Computed values

Formula; Symmetry; Functional; K_0 [GPa]
Ti₂NbZn; I4/mmm; PET-MAD-S 1.6 (machine-learned potential); 115